Calculated properties

Within harmonic phonons in HSE06 (with PBEsol+U's Born charges), VY$_{3}$O$_{6}$ in Cmc2$_{1}$, No. 36 (element: O) is found to have a per-axis RMS thermal displacement of O atoms at 0 K from HSE06 of 0.0558 Å and a per-axis RMS thermal displacement of O atoms at 298 K from HSE06 of 0.08 Å.
RhMnSm$_{2}$O$_{6}$ in P-1, No. 2 (element: O) was studied in harmonic phonons in HSE06 (with PBEsol+U's Born charges), where its per-axis RMS thermal displacement of O atoms at 0 K from HSE06 equals 0.0541 Å and its per-axis RMS thermal displacement of O atoms at 298 K from HSE06 equals 0.076 Å.
Within harmonic phonons in HSE06 (as a correction to r2SCAN's), scheelite-type scandium vanadate in I4$_{1}$/a, No. 88 (element: O) is found to have a per-axis RMS thermal displacement of O atoms at 0 K from HSE06 of 0.0562 Å and a per-axis RMS thermal displacement of O atoms at 298 K from HSE06 of 0.083 Å.